First-principles data

half-Heusler titanium nickel tin(210) slab (F-43m), non-spin-polarized by r2SCAN -> surface energy 2.15 J/m2
ReNb7Ta7IrO40(101) slab (Cm) by r2SCAN (remark: may be polar) -> surface energy 0.73 J/m2
Re5B2P(112) slab (I4/mcm) by r2SCAN -> surface energy 2.41 J/m2
Hf4CaO9(120) slab (I-4) by r2SCAN -> surface energy 1.40 J/m2
Hf7PdO16(010) slab (Cc) by r2SCAN -> surface energy 1.36 J/m2
Ni3AuN (P63/mmc), (11-20) surface, no spin by r2SCAN -> surface energy 1.46 J/m2
Mo8AuRb8Sb7O48(010) slab (C2) by r2SCAN (remark: perhaps lowered by a distortion) -> surface energy 0.79 J/m2
Nd5NSe4(10-1) slab (C2/m) by r2SCAN -> surface energy 0.58 J/m2
Ga6CoSr(100) slab (P4/mmm), non-spin-polarized by r2SCAN -> surface energy 0.96 J/m2
In4IrSr(211) slab (Pmma) by r2SCAN -> surface energy 0.85 J/m2
NdB3C3(111) slab (Pm-3n), alternate slab termination by r2SCAN (remark: may be polar) -> surface energy 1.03 J/m2
Ga2NiYCaSi(001) slab (I-4m2), non-spin-polarized by r2SCAN -> surface energy 0.51 J/m2
Be4ZnSe5(10-1) slab (P21) by r2SCAN+rVV10 -> surface energy 0.62 J/m2
La2CsSbS2(0001) slab (P-3m1) by r2SCAN+rVV10 -> surface energy 0.48 J/m2
WPb12NaS14(10-11) slab (R-3) by r2SCAN+rVV10 -> surface energy 0.47 J/m2
Nb2CSe2(0001) slab (P63mc) by r2SCAN+rVV10 -> surface energy 0.21 J/m2